When a Ca substitutional on Mg in B1 magnesia (charge state q = 0) is calculated with HSE06, the distance from Ca to O (the 6 nearest O) is 2.21 Å and the stretching force constant between Ca and O (the 6 nearest O) is 5.2 eV/Å².
We ran r2SCAN on a Ca substitutional on Ga in beta-gallia (octahedrally coordinated Ga site, q = -1) and found that its distance from Ca to O (the nearest O) is 2.16 Å, its stretching force constant between Ca and O (the nearest O) is 7.3 eV/Å², its distance from Ca to O (the 2nd to 3rd nearest O) is 2.21 Å, its stretching force constant between Ca and O (the 2nd to 3rd nearest O) is 6.1 eV/Å², its distance from Ca to O (the 4th nearest O) is 2.28 Å and its stretching force constant between Ca and O (the 4th nearest O) is 4.3 eV/Å².